Computed values

Compound & Space group & Case & experiment & Method & Remark & Result \\
\hline
Cs3Pd2Hg7 & I4/mmm & - & - & r²SCAN+rVV10 & - & total magnetic moment per atom 0.00 μB/atom \\
Ca4YTe5 & I4/mmm & - & - & r²SCAN+rVV10 & - & shear modulus G 29 GPa; elastic modulus (E) 73 GPa \\
Sr3SO6 & R-3 & - & - & r2SCAN meta-GGA & - & elongation of the Wulff shape 1.21; flatness of the Wulff polyhedron 1; relative area of the most exposed facet family in the Wulff construction 38 %; Wulff-averaged surface energy 0.59 J/m^2; E_f of a 5 nm nanoparticle -2.284 eV per atom; sphericity Ψ of the equilibrium particle shape 0.93 \\
HfAuAl & P-6m2 & - & - & r2SCAN meta-GGA & - & shear modulus G 74 GPa; elastic modulus (E) 191 GPa \\
Rb2SnP2 & Ibam & - & - & HSE06 hybrid DFT & - & computed band gap 1.98 eV \\
chalcopyrite CdSiAs2 & I-42d & - & formation enthalpy = -74.5 kJ/mol & r²SCAN+D4 & - & formation energy per atom -0.20 eV per atom \\
(1 1 0)-oriented ZrAl2Si surface & I-4m2 & - & - & r2SCAN meta-GGA & - & surface formation energy 1.47 J/m^2 \\
Ta4Ga2C & Pbam & (111) surface & - & r2SCAN meta-GGA & - & surface formation energy 2.46 J/m^2 \\
Ge2ON2 & Cmc21 & - & - & HSE06 hybrid DFT & - & formation energy per atom -0.59 eV per atom \\
CaTi2SnO6 & Amm2 & - & - & HSE06 hybrid DFT & - & computed band gap 2.89 eV \\
Ir8As23S & Pm & - & - & r2SCAN meta-GGA & - & total magnetic moment per atom 0.00 μB/atom \\
cubic MoC & - & - & density = 9.15 g/cm³ (fcc) & r2SCAN meta-GGA & - & density ρ 8.65 g/cc; atomization energy per atom 6.46 eV per atom; density of states at the Fermi level 0.583 per eV per atom \\
RbZnScSe3 & Cmcm & - & - & r2SCAN meta-GGA & - & V/N 26.8 Å3/atom \\
SrNiZr7O16 & P1 & - & - & r²SCAN0 & the magnetic order is undecided & maximum local magnetic moment 1.72 μ_B; magnetic polarization J 0.07 T \\
Mg2CdTe3 & P3m1 & - & - & r²SCAN+rVV10 & - & computed minimum vertical gap between the valence and conduction bands 2.09 eV \\
RuCd3In8Sn4As16 & I-4m2 & - & - & r²SCAN+rVV10 & - & V/N 27.7 Å3/atom \\
Ta2PtSe7 & C2/m & - & - & r²SCAN+rVV10 & - & barrier height for layer gliding 3.62 meV/Å^2; energy barrier for interlayer sliding at the more resistant gap if two exist 3.62 meV/Å^2 \\
GeSiTe3 & P-31m & - & - & r²SCAN+rVV10 & - & shear modulus G 13 GPa; elastic modulus (E) 35 GPa \\
Sc11Nb3O24 & P1 & - & - & r²SCAN+rVV10 & - & formation energy per atom -3.67 eV per atom \\
Sn3As2Te2S4 & R-3m & - & - & r²SCAN+rVV10 & - & formation energy per atom -0.25 eV per atom \\
(0 0 1)-oriented SrCaTi2O6 surface & Cmcm & - & - & r2SCAN meta-GGA & - & surface formation energy 1.21 J/m^2 \\
zircon-type ScAsO4 & I41/amd & - & - & r²SCAN+rVV10 & - & shear modulus G 79 GPa; elastic modulus (E) 204 GPa \\
Ni4Cu3Al & I4/mmm & - & - & r2SCAN meta-GGA & - & mean formation energy of a set of vacancies 1.53 eV \\
CrOF & Pmmn & - & - & r²SCAN+rVV10 & - & barrier height for layer gliding 14.12 meV/Å^2; energy barrier for interlayer sliding at the more resistant gap if two exist 14.12 meV/Å^2 \\